Computed values

formula & space group & system & method & remark & result \\
\hline
LaY₂IrO₇ & Cmcm, no. 63 & - & HSE & - & net magnetization 0.18 μB/atom \\
AgCuAl₃ & I4mm, no. 107 & (110) face, 7.9 Å film & r2SCAN+D4 & - & electron work function 4.43 eV \\
Hf₂WSi₂ & P4/mbm, no. 127 & (100) face, 6.6 Å film & MS-PBEl & - & N(E) within ~0.2 eV of EF 0.884 states/eV per atom \\
In₆Ga₂Te₅SeS₂ & Cm, no. 8 & - & MACE-MPA-0+D3(BJ) (machine-learned potential) & - & bulk modulus K 23 GPa \\
Mg₂Au & Pnma, no. 62 & neutral interstitial Mg (Mgᵢ), 24-atom cell, Mg-rich & MACE-MPA-0 (machine-learned potential) & doubtful: the cell, or its vacuum, may be too small for this result & formation enthalpy 1.49 eV \\
MgY₂Zn₃Cd & Cm, no. 8 & - & GGA-PBEsol & - & ΔHf -0.30 eV/atom \\
PtPd₃Se₈ & C2/m, no. 12 & neutral Se antisite on the Pd site (Se(Pd)) (site 2 of 2), 36-atom cell & rVV10 & - & N(E) within ~0.4 eV of EF 0.396 states/eV per atom \\
Nb5Ga3 & - & (101) film, about 11 Å thick, with Hf for the outermost Nb & HISS & - & N(E) within ~0.2 eV of EF 0.556 states/eV per atom \\
La2Pt3AgSi4 & P-4m2 & Ge substituting for Si (site 1 of 3), 25% Ge & vdW-DF-cx & - & N(E) within ~0.4 eV of EF 0.455 states/eV per atom \\
SrBeAsH & P3m1, no. 156 & (112̄0) face, 5.9 Å film & PBEsol+D3(BJ) & - & ionisation energy 4.10 eV \\
TaTe₃ & P2₁/m, no. 11 & - & PET-MAD-S 1.6+D3(BJ) (machine-learned potential) & - & bulk modulus K 36 GPa \\
LuScMn₂Fe₂C₄ & C2, no. 5 & - & AM05 & doubtful: it includes the strain energy of another functional's geometry & ΔHf -0.37 eV/atom \\
V₈W₅ & R3̄m, no. 166 & neutral missing vanadium atom (Va(V)) (14-fold site), 52-atom cell & r2SCAN+SOC & - & N(E) within ~0.4 eV of EF 0.836 states/eV per atom \\
InAl₃Ga₂Te₃Se₃ & Cm, no. 8 & - & PET-OMAD-S+D3(BJ) (machine-learned potential) & - & ΔHf -0.38 eV/atom \\
TaNbMo2S8 & Pmm2 & neutral Mo vacancy (site 1 of 2), 24-atom cell & DFT-LDA & - & N(E) within ~0.4 eV of EF 0.721 states/eV per atom \\
SiO₂ & C2/m, no. 12 & Ga-on-Si substitution (Ga(Si)) (site 2 of 3), 1 in 12 & GGA-PBEsol & - & ΔE_sub 5.97 eV \\